{"formula": "Ge2In2S5", "sg": "P-3m1", "xc": "PET-OMat-S (machine-learned potential)", "remark": "doubtful: it includes the strain energy of another functional's geometry", "formation energy from the elements [eV atom⁻¹]": -0.4}
{"formula": "BaSrCo4O8", "sg": "P-3", "case": "+3% uniaxial strain along [0001], other dimensions held", "xc": "HSE", "highest spin moment of any atom [μB]": 2.922}
{"formula": "C18H8N4O2", "sg": "No. 12", "case": "uniaxial strain ε = +1% along [100]", "xc": "DD-PBE0", "calculated bandgap [eV]": 3.7}
{"formula": "Co2IrNi3Ga2", "sg": "No. 115", "xc": "GGA-PBEsol", "net magnetic moment μ [μ_B/atom]": 0.5}
{"formula": "Ca3SO6", "sg": "No. 148", "case": "using the Ca3SeO6 cell parameters", "xc": "LAK", "hole effective mass (harmonic mean over directions) [mₑ]": 2.640}
{"formula": "Ti2TaNbCo12", "sg": "No. 123", "case": "uniaxial strain ε = +1.6% along [100]", "xc": "SevenNet-0 (machine-learned potential)", "cell volume per atom [Å3/atom]": 12}
{"formula": "V2W3O12", "sg": "Pbcn", "xc": "r²SCAN", "net magnetic moment μ [μ_B/atom]": 0.2}
{"formula": "Ba2PtAl", "sg": "No. 160", "xc": "HSE", "formation energy from the elements [eV atom⁻¹]": -0.7}
{"formula": "ordered YP0.2As0.8", "sg": "No. 71", "case": "under biaxial strain of +2.4% in the (001) plane", "xc": "HSE", "calculated bandgap [eV]": 0.0}
{"formula": "orthorhombic perovskite MgTiO3", "sg": "No. 62", "xc": "HSE", "median optical transition energy E_med [eV]": 7.608}
{"formula": "EuMgBi2", "sg": "I4/mmm", "xc": "SevenNet-0 (machine-learned potential)", "Hill-averaged shear modulus G_H [GPa]": 10.66, "polycrystalline Young's modulus (Hill) [GPa]": 27.91, "elastic stiffness coefficient c11 [GPa]": 52.17, "elastic stiffness coefficient c12 [GPa]": 29.51, "elastic stiffness coefficient c13 [GPa]": 15.13, "elastic stiffness coefficient c33 [GPa]": 23.20}
{"formula": "Zr2MnZn", "sg": "No. 123", "case": "at a pressure of 5 GPa", "xc": "GGA-PBEsol", "mean density of states in a window of roughly ±0.2 eV centred on E_F [states/eV per atom]": 0.759, "average band velocity magnitude at E_F [10⁵ m/s]": 3.507}